First-principles data

Pt6Ni5Ta (Cmmm)
functional: DFT (r2SCAN)
magnetisation: 0.33 T
spin polarisation at Fermi level: -56 %

TaW (Cmme)
functional: DFT (r2SCAN)
resistivity times mean free path along worst axis: 9.04 ×10⁻¹⁶ Ω m²

cubic double perovskite TaScPb2O6
functional: GW (G0W0 from r2SCAN)
computed least direct gap: 3.88 eV
quasiparticle weight at valence top: 0.76
quasiparticle weight at conduction bottom: 0.83
computed band gap with spin-orbit coupling: 3.47 eV
computed least direct gap with spin-orbit coupling: 3.47 eV

Mo4Bi2LiRbO16 (C2/c)
functional: DFT (r2SCAN)
mean Bader charge (Rb): 0.91 e
mean Bader charge (Li): 0.92 e
mean Bader charge (Bi): 2.13 e
mean Bader charge (Mo): 2.74 e
mean Bader charge (O): -1.07 e